{"formula": "the reaction cyclo[C(CH2CH3)CH2CH2CH2CH2CH]* → cyclo[C(CH2CH3)CH2CH2CH2CHCH]* + H* on Ru(0001)", "xc": "optB88-vdW//rev-vdW-DF2", "remark": "the same calculation in rev-vdW-DF2 missed its lab check", "activation barrier from the adsorbed reactant [eV]": 0.18, "energy of the transition state relative to the gas-phase reactant [eV]": -1.26}